## In-Ga-Zn oxide (amorphous, 2:3:1 metal atomic ratio), mean spectrum of 8 random O atoms, quenched structure 6, no defects, broadening of 1 eV, energy axis shifted so the ZnO peak matches experiment
r²SCAN with a full core hole results
remark: not checked against measurements; a learned potential made the glass
maximum cross section σ$_{max}$ of the sole O K-edge absorption peak: 1.06 Mb

## inward diffusion of O at the Sc-terminated ScSi(010) surface, axes c < a < b, the most weakly bound atom of an adsorbed layer of 10.3 O atoms/nm² (6 per cell), with the others left on the surface, from its most stable site on the surface to that up to 2.15 Å deep
RPBE on rescaled rev-vdW-DF2 geometries results
remark: not checked against measurements; metastable, as a structure with a displaced host atom lies lower; a lower minimum on the outer side makes the barrier from there higher; the saddle leads to a state with another adatom moved; not the effective barrier, as the route passes a lower minimum that would trap the atom
E$_{TS}$ − E$_{IS}$ without zero-point energy: 0.82 eV

## Co [#194], [0001]-oriented step edge on the (10$\bar{1}$0) face, (4$\bar{1}$$\bar{3}$0) vicinal slab, no reconstruction, step height 1 layer, terrace width 8.6 Å, short first interlayer spacing on the terrace, second-lowest-energy step-edge termination (PBEsol), minimum coordination number 5 at Co
DFT (PBEsol) results
drop in ledge energy per repeat length on geometry optimization: 131 meV
number of extra broken bonds per step period relative to the terraces (2.92 Å cutoff): 5
unit cell length along the step edge: 3.96 Å
step height h: 2.13 Å

## SiO$_{2}$/Si(110), Si atom (bonded to 4 Si at 2.34 to 2.36 Å; 3.8 Å from the defect's centre; 6.5 Å into the Si from the other interface) at a Si vacancy (charge -1; spin moment 1 μB; 8.6 Å into the Si from the interface) in a stack
PBEsol ΔSCF on HSE06 geometries results
remark: atoms' shifts narrowly missed their lab check; one small model of the interface; the mean of any spin-split line; the frozen core made Si's shifts 12% too large in test molecules
ΔBE(Si 2p) vs. the interior mean of defect-free Si: -0.38 eV

## sphalerite ZnTe
DFT (r2SCAN) results
Te–Zn distance to the 4 nearest Zn neighbors: 2.65 Å
longitudinal force constant Φ$_{L}$(Te–Zn) for the 4 Zn atoms nearest to Te: 3.4 eV/Å²

## gas-phase ligand exchange between WH(O)F$_{3}$ and SiH$_{4}$ to form WH$_{2}$(O)F$_{2}$ and SiH$_{3}$F
PW6B95-D3(BJ)//ωB97X-D3(BJ) results
remark: not checked against measurements
ΔH$_{rxn}$ at 298 K: -6.0 kJ/mol

## antiparallel-oriented InS bilayer (GaSe-type), AbbA-CbbC, registry given bottom first, anions in caps
optB86b-vdW results
remark: not checked against measurements
E$_{rel}$ vs. AbbA BaaB stacking: -2.49 meV per unit cell
spacing of the atomic planes bounding the van der Waals gap: 2.911 Å
rigid-layer shear mode frequency: 15.7 cm^-1
rigid-layer compressional mode frequency: 25.0 cm^-1

## In-Ga-Zn oxide (amorphous, 10:1:1 metal atomic ratio), O atom (bonded to 4 In; 3.61 Å from the defect) at interstitial H (charge -1; as a hydroxyl; nearest metals Ga at 2.5 Å, In at 2.7 Å, In at 2.9 Å, In at 2.9 Å and In at 2.9 Å)
DFT (r2SCAN) results
remark: such values missed their lab check; a learned potential made the glass; metals trap two of the electrons, and in HSE06 such forms are almost never as stable as charge +1
¹⁷O quadrupole coupling constant (C_Q): -2.55 MHz
EFG tensor asymmetry: 0.66

## zinc-blende InP [F-43m], N on P's site next to a vacancy of P, charge +1, C1 symmetry, local vibrational mode: the highest of 3, mainly a stretch of In-N
PBEsol at r²SCAN's lattice results
remark: the structure may be metastable in r2SCAN
harmonic vibrational frequency (64-site supercell, single k-point): 481 cm^-1

## amorphous InGaZnO$_{4}$ with a surface OH concentration of 6.9 per nm², reaction O-H* + O-SiH2I* → (O)2SiH2* + HI (later ligand exchange; following O-H* + SiH2I2 → O-SiH2I* + HI; the grafted Si is bonded to one O of the surface), cell cross-section 1.16 nm² parallel to the surface
HSE06-D3(BJ)//r²SCAN+rVV10 results
remark: not checked against measurements; one patch of a glass that a learned potential made
ΔE$_{rxn}$ (separated products): 0.52 eV
pre-desorption reaction energy (to adsorbed products): 0.01 eV
desorption energy E$_{des}$ (gaseous product): 0.51 eV

## bare Si0.5Ge0.5(100), with buckled dimers (p(2×2)), one impact of a neutral 5 eV H atom, incident along the normal, on a line that passes 0.80 Å from Ge at the top and 1.81 Å from Ge 1.5 Å below the top, slab at 0 K, depths below the host's highest atom, negative above it
r²SCAN molecular dynamics results
remark: one trajectory, not a mean
projectile–nearest-atom separation at 10.4 fs: 1.70 Å
projectile–nearest-atom separation at 12.3 fs: 2.31 Å
projectile–nearest-atom separation at 18.4 fs: 2.09 Å
projectile–nearest-atom separation at 23.8 fs: 1.41 Å
projectile–nearest-atom separation at 31.4 fs: 1.84 Å
projectile–nearest-atom separation at 37.5 fs: 3.36 Å

## amorphous ternary oxide containing indium and gallium in a mole ratio of 1 to 5, O atom (bonded to 3 Ga; 3.37 Å from the defect) at interstitial H (charge +1; as a hydroxyl; nearest metals Ga at 2.3 Å, Ga at 2.5 Å, Ga at 2.5 Å, Ga at 2.7 Å and Ga at 3.2 Å)
DFT (r2SCAN) results
remark: such values missed their lab check; a learned potential made the glass
¹⁷O quadrupole coupling constant (C_Q): 5.30 MHz
EFG tensor asymmetry: 0.19

## aqueous cleavage of the Si-O bond of Si-OH at a corner of the cube Si8O12, whose other corners bear H (a cluster model of SiO2) by H3PO4, plus 3 explicit H2O, etchant conc. 1 M, proceeding associatively
ωB97M-V/SMD//B3LYP-D4 results
remark: this method missed its lab check; a structure keeps a stray imaginary mode; the vibrations don't confirm a saddle
Gibbs energy of activation at 25 °C taken as the largest increase from the reactants or any preceding minimum: 79.7 kJ/mol
common logarithm of the transition-state theory (TST) rate per bond per second in 1 molar etchant at 25 °C: -1.2
base-10 logarithm of the second-order rate constant per bond in L/(mol·s) from the Eyring equation at 25 °C and infinite dilution: -1.2

## reaction Ni(dmap)2* → Ni(CH3N(CH3)CH2C(CH3)O)(dmap)* + H* on Al/Ni-terminated NiAl(110) precovered with 1.2 dmap per nm², 1.64 nm² cell, dmap: 1-dimethylamino-2-propoxide
r²SCAN+rVV10//rev-vdW-DF2 results
remark: the same calculation in rev-vdW-DF2 missed its lab check on clean surfaces' barriers; the layer has a lower arrangement that the search missed; the search may have missed a lower arrangement of the layer
forward activation barrier from the adsorbed reactant: 1.34 eV

## tetragonal SrTiO$_{3}$, palladium substituting for titanium (PdTi), spin-polarized, total moment 0 μB at charge state 0 and 1 μB at charge state -1
hybrid DFT (HSE06) results
remark: depends on the cell's size; may include a distortion of the host itself; such values missed their lab check
0 K emission peak width (FWHM) for capture of a VBM hole by the -1 charge state: 0.58 eV

## unmodified RuAl (110) surface, ordered monolayer of the thiol C11H25NS (R-SH → RS* + ½ H2, R = 11-aminoundecyl), 3.99 molecules/nm², 1 per cell
optB88-vdW on rev-vdW-DF2 geometries results
remark: this kind of calculation missed its lab check; r2SCAN+rVV10's magnetism here may be an artefact; such changes were mostly too negative; noisy by about 0.05 eV
work function change upon coating: -0.40 eV